Calculated properties

r2SCAN+rVV10 with HSE06 band edges predicts that cubic Ir(110)/cubic Na2S(110), lattice match 2 (remark: this method failed a lab check: a barrier's change between two metals on one substrate) has an electron barrier of 0.406 eV and a hole barrier of 3.18 eV.
DFT-r2SCAN predicts that RbOCN (Ima2) has a bulk modulus of 22 GPa.